Simulation summary

Task: estimate the PBEsol result for Al_Ge in Ge1 Ir2 Mg4 Si1 [No. 187] (1 in 4).
Answer: substitution energy E_sub 0.0 eV

Task: estimate the r2SCAN+SOC result for the (100) surface of Ta7Nb [I4/mmm] (4.6 Å film) (remark: doubtful: it includes the strain energy of another functional's geometry).
Answer: surface energy 2.6 J/m²

Task: estimate the PBEsol result for neutral Vac_Co (site 1 of 5) in Co14 Ir1 Pt1 [No. 123] (32-atom cell).
Answer: mean outward relaxation of the nearest neighbours around the defect -0.026 Å and maximum host-atom displacement Δr_max 0.046 Å

Task: estimate the MACE-MPA-0 (machine-learned potential) result for Bi_Ge (site 2 of 6) in C1 Ge6 Si5 [No. 6] (1 in 12).
Answer: substitution energy E_sub 1.1 eV